double perovskite Ca2ScSbO6 by Boltzmann equation in r²SCAN → coherence fraction κ_C/(κ_P + κ_C) at 300 K from r2SCAN BTE calculations 7.75 %, max/min LTC anisotropy at 300 K (DFT-r2SCAN + BTE) 1.11, lowest directional κ_L at 300 K (r2SCAN, phonon BTE) 6.68 W/(m·K), mean relative spectral width of the phonon modes at 300 K from Boltzmann transport theory at the r²SCAN level 1.80 %, isotropic average of the lattice thermal conductivity at 300 K at the r2SCAN level 6.93 W/(m·K)